| Compound | Symmetry | Functional | Remark | Formation enthalpy [eV atom⁻¹] | observed |
|---|---|---|---|---|---|
| Hf3O8W | Pmmm, #47 | r2SCAN meta-GGA | doubtful: it includes the strain energy of another functional's geometry | -3.24 | - |
| AlB3N4 | Pmm2 | r2SCAN meta-GGA | doubtful: it includes the strain energy of another functional's geometry | -1.15 | - |
| MnCoB2 | P21/m | DFT (PBEsol) | - | -0.44 | - |
| AlCoNi6 | P4/mmm, #123 | revTPSS | doubtful: it includes the strain energy of another functional's geometry | -0.21 | - |
| InN4Sc2Y | Cccm, #66 | DFT (PBEsol) | - | -1.41 | - |
| alpha-Ge3N4 | - | PBE+D3 | doubtful: it includes the strain energy of another functional's geometry | -0.10 | Ge3N4 (phase not stated): formation enthalpy = -61.9 kJ/mol (298 K) |
| C4Ge2Si3Sn3 | P3m1, #156 | MACE-MPA-0 (machine-learned potential) | doubtful: it includes the strain energy of another functional's geometry | 0.43 | - |
| O6PbSrTi2 | P4mm, #99 | r2SCAN meta-GGA | doubtful: it includes the strain energy of another functional's geometry | -2.97 | - |